formula & system & functional & remark & result \\
\hline
am-InGaZnO4 & O atom (bonded to 2 In and 1 Ga; 3.52 Å from the defect) at an O vacancy (charge +2; the missing O was bonded to 2 In and 1 Zn; nearest metals In at 1.9 Å, In at 2.3 Å, Zn at 2.4 Å, Ga at 3.4 Å and Ga at 3.5 Å) & r2SCAN & such values missed their lab check; a learned potential made the glass; includes a lasting rearrangement of the glass & quadrupole coupling C_Q of ¹⁷O 4.24 MHz; field-gradient asymmetry η 0.52 \\
amorphous gallium zinc oxide with an atomic Ga:Zn ratio of 5:1 & O atom (bonded to 2 Ga and 1 Zn at 1.86 to 2.04 Å) (the higher in coupling of 2 such), pristine, quenched model 2 & r2SCAN with semicore states & such values missed their lab check; a learned potential made the glass & quadrupole coupling C_Q of ¹⁷O 5.62 MHz \\
amorphous In-Ga oxide (In:Ga = 3:1) & O atom (bonded to 3 In; to 4 In without the defect; 3.24 Å from the defect) at an O vacancy holding one H (charge -1; as H on metal; the missing O was bonded to 3 In and 1 Ga; nearest metals Ga at 1.3 Å, In at 1.7 Å, In at 2.6 Å, In at 2.6 Å and In at 3.7 Å) & LAK on r2SCAN geometries & such values missed their lab check; a learned potential made the glass; metals trap two of the electrons, and in HSE06 such forms are almost never as stable as charge +1 & quadrupole coupling C_Q of ¹⁷O 5.03 MHz \\
amorphous In-Ga-Zn oxide (In:Ga:Zn = 2:1:1) & O atom (bonded to 1 In, 1 Ga and 1 Zn at 1.83 to 2.17 Å), defect-free, quenched sample 7 & r2SCAN with semicore states & such values missed their lab check; a learned potential made the glass & quadrupole coupling C_Q of ¹⁷O 5.05 MHz \\
amorphous gallium zinc oxide with an atomic Ga:Zn ratio of 2:1 & O atom (bonded to 3 Ga and 1 Zn at 1.82 to 2.25 Å), pristine, quenched model 2 & r2SCAN with semicore states & such values missed their lab check; a learned potential made the glass & quadrupole coupling C_Q of ¹⁷O -3.52 MHz \\
amorphous oxide with a metal composition of In:Ga:Zn = 5:1:6 & O atom (bonded to 3 In and 1 Zn at 1.94 to 2.29 Å), pristine, quenched model 1 & r2SCAN & such values missed their lab check; a learned potential made the glass & quadrupole coupling C_Q of ¹⁷O 2.03 MHz; field-gradient asymmetry η 0.56 \\
amorphous oxide with a metal composition of In:Ga:Zn = 2:1:3 & O atom (bonded to 2 In and 2 Zn; 3.35 Å from the defect) at interstitial H (charge -1; as H on metal; nearest metals Ga at 1.6 Å, Ga at 2.0 Å, Zn at 2.6 Å, Zn at 3.1 Å and In at 3.3 Å) & r2SCAN & such values missed their lab check; a learned potential made the glass; usually not the lowest form at this charge & quadrupole coupling C_Q of ¹⁷O -3.38 MHz; field-gradient asymmetry η 0.46 \\
amorphous gallium zinc oxide with an atomic Ga:Zn ratio of 1:5 & O atom (bonded to 4 Zn; 3.15 Å from the defect) at an O vacancy holding one H (charge -1; as H on metal; the missing O was bonded to 1 Ga and 2 Zn; nearest metals Zn at 1.8 Å, Zn at 2.1 Å, Zn at 2.7 Å, Zn at 2.7 Å and Ga at 2.9 Å) & HSE06 on r2SCAN geometries & such values missed their lab check; a learned potential made the glass; metals trap two of the electrons, and in HSE06 such forms are almost never as stable as charge +1; the sign means little, as η is near 1 & quadrupole coupling C_Q of ¹⁷O -1.84 MHz \\